Computed values

| Compound | Space group | Theory | Result |
|---|---|---|---|
| Ba₃AlHO₄ | Pnma | DFT (r2SCAN) | barium 5p occupation number per atom 5.9; centre of gravity of the occupied Ba 5p states with respect to the top of the valence band -10.73 eV; aluminum 3p occupation number per atom 0.7; centre of gravity of the occupied Al 3p states with respect to the top of the valence band -2.36 eV; oxygen 2p occupation number per atom 5.4; centre of gravity of the occupied O 2p states with respect to the top of the valence band -1.25 eV |
| La₃NiAl₂O₉ | P321 | r2SCAN+U | lanthanum 5d occupation number per atom 1.1; occupied La 5d band center relative to the Fermi level -3.19 eV; lanthanum 4f occupation number per atom 0.2; occupied La 4f band center relative to the Fermi level -2.26 eV; nickel 3d occupation number per atom 8.0; occupied Ni 3d band center relative to the Fermi level -3.72 eV |
| MnFeCo₂ | P4/mmm | DFT (r2SCAN) | manganese 3d occupation number per atom 5.8; occupied Mn 3d band center relative to the Fermi level -1.80 eV; iron 3d occupation number per atom 6.7; occupied Fe 3d band center relative to the Fermi level -2.76 eV; cobalt 3d occupation number per atom 7.8; occupied Co 3d band center relative to the Fermi level -1.94 eV |
| KAmW₂O₈ | C2/m | DFT (r2SCAN) | tungsten 5d occupation number per atom 3.1; centre of gravity of the occupied W 5d states with respect to the top of the valence band -5.61 eV; oxygen 2p occupation number per atom 4.8; centre of gravity of the occupied O 2p states with respect to the top of the valence band -3.89 eV |
| Ni5Ga2Al | Cmmm | DFT (r2SCAN) | nickel 3d occupation number per atom 8.9; occupied Ni 3d band center relative to the Fermi level -2.16 eV; gallium 4s occupation number per atom 1.2; occupied Ga 4s band center relative to the Fermi level -7.71 eV; gallium 4p occupation number per atom 2.5; occupied Ga 4p band center relative to the Fermi level -4.56 eV |
| LaCu₃Ge | Cmcm | DFT (r2SCAN) | germanium 4s occupation number per atom 1.5; occupied Ge 4s band center relative to the Fermi level -8.65 eV; germanium 4p occupation number per atom 3.4; occupied Ge 4p band center relative to the Fermi level -2.67 eV |
| TiV₅ | Cmmm | DFT (r2SCAN) | titanium 3d occupation number per atom 3.0; occupied Ti 3d band center relative to the Fermi level -1.55 eV; vanadium 3d occupation number per atom 4.0; occupied V 3d band center relative to the Fermi level -1.57 eV |
| CaYCuTe₃ | Cmcm | r2SCAN+rVV10 | yttrium 4d occupation number per atom 2.0; copper 3d occupation number per atom 9.8; centre of gravity of the occupied Cu 3d states with respect to the top of the valence band -2.38 eV; tellurium 5s occupation number per atom 1.8; centre of gravity of the occupied Te 5s states with respect to the top of the valence band -11.24 eV; tellurium 5p occupation number per atom 4.9 |
| La6Ag5In | Cmmm | DFT (r2SCAN) | indium 5s occupation number per atom 1.2; occupied In 5s band center relative to the Fermi level -5.45 eV; indium 5p occupation number per atom 2.2; occupied In 5p band center relative to the Fermi level -1.45 eV |
| C12H9N2O5PV | P21/m | r2SCAN+rVV10 | nitrogen 2p occupation number per atom 3.3; centre of gravity of the occupied N 2p states with respect to the top of the valence band -5.46 eV; hydrogen 1s occupation number per atom 0.6; centre of gravity of the occupied H 1s states with respect to the top of the valence band -7.12 eV; vanadium 3d occupation number per atom 3.0; centre of gravity of the occupied V 3d states with respect to the top of the valence band -3.54 eV |
| HgGaAlSe₄ | I-4 | r2SCAN+rVV10 | mercury 5d occupation number per atom 10; centre of gravity of the occupied Hg 5d states with respect to the top of the valence band -6.19 eV; gallium 4s occupation number per atom 1.0; centre of gravity of the occupied Ga 4s states with respect to the top of the valence band -6.93 eV; gallium 4p occupation number per atom 1.7; aluminum 3p occupation number per atom 1.7 |
| Sc₂PdGa | Fm-3m | DFT (r2SCAN) | gallium 4p occupation number per atom 2.8; occupied Ga 4p band center relative to the Fermi level -2.32 eV |
| SrCuAu2 | R-3m | DFT (r2SCAN) | copper 3d occupation number per atom 9.8; occupied Cu 3d band center relative to the Fermi level -2.41 eV; gold 5d occupation number per atom 9.8; occupied Au 5d band center relative to the Fermi level -4.65 eV |
| C₈H₆BrN₃O | P-1 | r2SCAN+rVV10 | nitrogen 2p occupation number per atom 3.0; centre of gravity of the occupied N 2p states with respect to the top of the valence band -4.70 eV; bromine 4p occupation number per atom 5.0; centre of gravity of the occupied Br 4p states with respect to the top of the valence band -2.09 eV |
| ordered In₀.₅Ga₀.₅CrO₃ | R3 | r2SCAN+U | indium 5s occupation number per atom 0.5; centre of gravity of the occupied In 5s states with respect to the top of the valence band -5.65 eV; indium 5p occupation number per atom 0.7; centre of gravity of the occupied In 5p states with respect to the top of the valence band -4.23 eV; gallium 4s occupation number per atom 0.5; centre of gravity of the occupied Ga 4s states with respect to the top of the valence band -6.26 eV |
| ordered In₀.₅Ga₀.₅F₂ | Cmcm | DFT (r2SCAN) | indium 5s occupation number per atom 1.8; centre of gravity of the occupied In 5s states with respect to the top of the valence band -1.42 eV; indium 5p occupation number per atom 0.4; centre of gravity of the occupied In 5p states with respect to the top of the valence band -4.07 eV; gallium 4s occupation number per atom 0.4; centre of gravity of the occupied Ga 4s states with respect to the top of the valence band -8.20 eV |
| La₃Rh₄Sn₄ | I-43m | DFT (r2SCAN) | lanthanum 5d occupation number per atom 2.1; occupied La 5d band center relative to the Fermi level -2.35 eV; lanthanum 4f occupation number per atom 0.2; occupied La 4f band center relative to the Fermi level -1.79 eV; rhodium 4d occupation number per atom 8.4; occupied Rh 4d band center relative to the Fermi level -2.83 eV |
| V3Ni4As4 | Pm | DFT (r2SCAN) | vanadium 3d occupation number per atom 4.0; occupied V 3d band center relative to the Fermi level -2.02 eV; nickel 3d occupation number per atom 8.8; occupied Ni 3d band center relative to the Fermi level -2.54 eV; arsenic 4s occupation number per atom 1.6; occupied As 4s band center relative to the Fermi level -12.46 eV |
| Hf₄InAsN₂ | P-6m2 | DFT (r2SCAN) | hafnium 5d occupation number per atom 2.8; occupied Hf 5d band center relative to the Fermi level -3.40 eV; indium 5s occupation number per atom 1.1; occupied In 5s band center relative to the Fermi level -6.05 eV; indium 5p occupation number per atom 2.2; occupied In 5p band center relative to the Fermi level -3.13 eV |
| Y4Sb2AsS | P2/m | r2SCAN+rVV10 | yttrium 4d occupation number per atom 2.0; antimony 5s occupation number per atom 1.5; occupied Sb 5s band center relative to the Fermi level -9.65 eV; antimony 5p occupation number per atom 3.9; occupied Sb 5p band center relative to the Fermi level -2.72 eV; arsenic 4s occupation number per atom 1.5 |
| MnGeF₆ | P2₁/c | r2SCAN+U | fluorine 2p occupation number per atom 5.6; centre of gravity of the occupied F 2p states with respect to the top of the valence band -4.20 eV |
| TiRuOsSi | F-43m | DFT (r2SCAN) | silicon 3p occupation number per atom 2.8; centre of gravity of the occupied Si 3p states with respect to the top of the valence band -5.30 eV |
| Sc₃ZrCo₂ | Pmc2₁ | DFT (r2SCAN) | scandium 3d occupation number per atom 1.9; occupied Sc 3d band center relative to the Fermi level -1.44 eV; zirconium 4d occupation number per atom 3.2; occupied Zr 4d band center relative to the Fermi level -1.76 eV; cobalt 3d occupation number per atom 8.0; occupied Co 3d band center relative to the Fermi level -1.50 eV |
| C₁₆H₈I₂N₂O₂ | P2₁/c | r2SCAN+rVV10 | nitrogen 2p occupation number per atom 3.5; centre of gravity of the occupied N 2p states with respect to the top of the valence band -6.54 eV; iodine 5p occupation number per atom 4.9; centre of gravity of the occupied I 5p states with respect to the top of the valence band -2.32 eV |
| Cs₂YbF₅ | C2/m | DFT (r2SCAN) | cesium 5p occupation number per atom 5.9; centre of gravity of the occupied Cs 5p states with respect to the top of the valence band -6.24 eV; ytterbium 5d occupation number per atom 1.0; centre of gravity of the occupied Yb 5d states with respect to the top of the valence band -3.65 eV; ytterbium 4f occupation number per atom 13; centre of gravity of the occupied Yb 4f states with respect to the top of the valence band -1.12 eV |
| LaPdAgSn₂ | I-4m2 | DFT (r2SCAN) | silver 4d occupation number per atom 9.8; occupied Ag 4d band center relative to the Fermi level -5.35 eV; tin 5s occupation number per atom 1.4; occupied Sn 5s band center relative to the Fermi level -7.77 eV; tin 5p occupation number per atom 2.9; occupied Sn 5p band center relative to the Fermi level -2.76 eV |
| VSnSb | Fmmm | DFT (r2SCAN) | antimony 5s occupation number per atom 1.7; occupied Sb 5s band center relative to the Fermi level -9.73 eV; antimony 5p occupation number per atom 3.3; occupied Sb 5p band center relative to the Fermi level -3.66 eV |
| RbK₄CuAs₂ | P6₃/mmc | r2SCAN+rVV10 | arsenic 4s occupation number per atom 1.8; centre of gravity of the occupied As 4s states with respect to the top of the valence band -9.29 eV; arsenic 4p occupation number per atom 4.7; centre of gravity of the occupied As 4p states with respect to the top of the valence band -1.04 eV |
| TaNb2AlB8 | P6/mmm | DFT (r2SCAN) | boron 2p occupation number per atom 2.6; occupied B 2p band center relative to the Fermi level -6.16 eV |
| SrAg2GaS4 | I-42m | DFT (r2SCAN) | silver 4d occupation number per atom 9.7; occupied Ag 4d band center relative to the Fermi level -3.96 eV; gallium 4s occupation number per atom 1.0; occupied Ga 4s band center relative to the Fermi level -8.19 eV; gallium 4p occupation number per atom 1.7; sulfur 3p occupation number per atom 4.9 |
| Ca₃PdGa₃Sn₂ | P-62m | DFT (r2SCAN) | palladium 4d occupation number per atom 9.4; occupied Pd 4d band center relative to the Fermi level -3.09 eV; gallium 4s occupation number per atom 1.2; occupied Ga 4s band center relative to the Fermi level -6.17 eV; gallium 4p occupation number per atom 2.4; occupied Ga 4p band center relative to the Fermi level -2.88 eV |
| Zr | Ibam | DFT (r2SCAN) | zirconium 4d occupation number per atom 3.1; occupied Zr 4d band center relative to the Fermi level -1.44 eV |